DFT results

molybdenum diphosphide (Cmc21, orthorhombic), Cd atom occupying a Mo lattice site (Cd_Mo), on 1 of 12 sublattice sites by AM05 → density of states within about 0.4 eV of the Fermi energy 0.256 states/eV per atom
Ba2ZrFeO6 (Fm-3m), La substituting for Ba, 1 in 6 by r2SCAN meta-GGA → density of states within about 0.4 eV of the Fermi energy 0.162 states/eV per atom, spin polarisation near the Fermi level 91.32 %, net spin magnetization integrated over the cell 13 Bohr magnetons, maximum site-projected spin moment 3.664 Bohr magnetons